- wurtzite AlN with Lu on 4.17% of the cation sites, stress-free, one quasi-random Al46Lu2N48 cell: r2SCAN+rVV10 static relative permittivity εr normal to c at constant strain 7.97, static dielectric constant along c at fixed strain 9.47
- wurtzite GaN in P63mc, Hg on Ga's site, in its lowest form at each charge: r2SCAN (remark: not checked against measurements) charge-state transition level (0/−1) referenced to the VBM 0.44 eV, pressure coefficient of ε(0/-1) − EV 2 meV/GPa, shift per unit pressure of the (0/-1) trap depth measured from the conduction band edge, EC − ET 34 meV/GPa [measured: GaN (P63mc): defect level above the valence band 0.41 eV (for Hg, acceptor)]
- amorphous In-Ga-Zn-O (In:Ga:Zn = 2:1:3), Zn atom (bonded to 4 O; 3.66 Å from the defect) at an O vacancy (charge +2; the missing O was bonded to 2 In, 1 Ga and 1 Zn; nearest metals In at 2.2 Å, Ga at 2.3 Å, In at 2.3 Å, Zn at 2.9 Å and Zn at 3.4 Å): HSE06 on r2SCAN geometries (remark: such values missed their lab check; a learned potential made the glass; includes a lasting rearrangement of the glass) ⁶⁷Zn quadrupolar coupling constant C_Q 18.5 MHz
- reduced-density amorphous InGaZnO4 (ρ = 4.75 g cm⁻³), O atom (bonded to 2 Ga and 1 Zn at 1.85 to 2.08 Å), quenched sample no. 6, free of defects: LAK on r2SCAN geometries (remark: such values missed their lab check; a learned potential made the glass) ¹⁷O C_Q 4.53 MHz
- ZnO (space group P63mc) doped with 1.2×10²¹ cm⁻³ Hf (2.78% of the Zn sublattice), non-SOC calculation, ordered array of neutral impurities, host at its undoped r2SCAN lattice constants: r2SCAN (remark: not checked against measurements) EF − E_CBM 1.650 eV
- freestanding Hf0.5Zr0.5O2 membrane with (011) faces and 8 cation layers, derived from the monoclinic P21/c polymorph, alternating Hf and Zr planes, -1.5% biaxial strain, clean surfaces: r2SCAN+rVV10 (remark: not checked against measurements) average cation Bader charge in cation layer 1 (counted from the surface with the higher vacuum level) 2.59 e, average cation Bader charge in cation layer 2 (counted from the surface with the higher vacuum level) 2.62 e, average cation Bader charge in cation layer 3 (counted from the surface with the higher vacuum level) 2.66 e, average cation Bader charge in cation layer 4 (counted from the surface with the higher vacuum level) 2.66 e, average cation Bader charge in cation layer 5 (counted from the surface with the higher vacuum level) 2.66 e, average cation Bader charge in cation layer 6 (counted from the surface with the higher vacuum level) 2.66 e
- MoF4/β-Mo2N(001) (mixed Mo/N termination): RPBE//rev-vdW-DF2 (remark: the same calculation in rev-vdW-DF2 missed its lab check on binding energies) G_ads (harmonic), 10 Pa, 200 °C -2.05 eV, G_ads (harmonic), 10 Pa, 300 °C -1.72 eV, G_ads (harmonic), 10 Pa, 400 °C -1.40 eV
- gas-phase electron-impact dissociative ionization e + AlF(NH2)2 → AlF(NH2)⁺ + NH2 + 2e: CCSD(T)//ωB97X-D3(BJ) (remark: not checked against measurements) thermochemical threshold Eth(0 K) 12.20 eV
- the reaction Al(N(CH3)2)2(Cp)* → Al(N(CH3)2)(Cp)* + N(CH3)2* on Al-terminated γ-TiAl(110): rev-vdW-DF2 Al-N bond length in the transition state (breaking bond) 3.03 angstrom, TS imaginary mode frequency with a frozen slab (absolute value) 77 cm⁻¹, net charge on the adsorbate at the saddle point (Bader partitioning) -1.47 e, zero-point energy correction to the forward activation energy -0.05 eV
- 2-electron reduction of [AuCl2(H2O)2]⁺ to [AuCl2]⁻ and 2 H2O in aqueous solution: r2SCAN-D4/SMD//B3LYP-D4 with 12 explicit outer waters (remark: the method's mean absolute error on like measurements is 0.30 V) E°_red (vs. SHE) 1.16 V
- CH3CHCHN(CH3)CH3 adsorbed on the Al-terminated θ-CuAl2(001) surface: rev-vdW-DF2 minimum adsorbate–surface C–Al distance 2.02 angstrom, minimum adsorbate–surface N–Al distance 2.08 angstrom, maximum C-C bond length within the adsorbate 1.54 angstrom, longest intra-adsorbate C-N bond length 1.53 angstrom
- nickel silicide NiSi2, densely packed, square-faceted A step on the (111) facet, fluorite phase, 9-coordinate Si atom (bond cutoff 2.80 Å) on the unreconstructed (112) vicinal surface, stoichiometric steps one trilayer high, 8.8 Å wide terraces capped by a full Si–Ni–Si trilayer, edge termination favoured by PBEsol at midpoint chemical potentials, with minimum coordination 5 at Si: PBEsol displacement u⊥ from the bulk lattice site (normal to the vicinal plane, positive outwards) 0.07 angstrom, average relative bond-length change Δd/d_bulk -0.3 %
- rutile TiO2, (110) film at +1% biaxial strain, space group Imma, the ideal rutile cell's axes a ≤ b, single domain at 0 K and fixed strain: PBEsol (remark: the same calculation in r2SCAN+rVV10 missed its lab check; undoped rutile TiO2 comes out much too soft) lowest principal static k-value 195, middle eigenvalue of the static dielectric tensor 224, largest principal zero-frequency dielectric constant 1830
- dissociation of adsorbed Al(CH3)I2 into adsorbed Al(CH3)I and I on Mo(111): optB88-vdW//rev-vdW-DF2 (remark: the same calculation in rev-vdW-DF2 missed its lab check) barrier height from the adsorbed reactant to the transition state 0.05 eV, ETS relative to the gas-phase reactant -3.89 eV
- CrB-type WB: PBEsol (remark: not checked against measurements) Sharvin conductance per unit area through the (001) plane 1.25 ×10¹⁵ S/m², Sharvin conductance per unit area through the (100) plane 0.971 ×10¹⁵ S/m², Sharvin conductance per unit area through the (010) plane 1.02 ×10¹⁵ S/m², Sharvin conductance per unit area through the (110) plane 0.988 ×10¹⁵ S/m², Sharvin conductance per unit area through the (101) plane 1.09 ×10¹⁵ S/m², Sharvin conductance per unit area through the (011) plane 1.21 ×10¹⁵ S/m²
- amorphous In-Zn oxide (In:Zn = 1:2), Zn atom (bonded to 4 O at 1.88 to 2.03 Å), defect-free, quenched sample 2: r2SCAN (remark: such values missed their lab check; a learned potential made the glass; the sign means little, as η is near 1) ⁶⁷Zn quadrupolar coupling constant C_Q -23.1 MHz, EFG asymmetry parameter η 0.95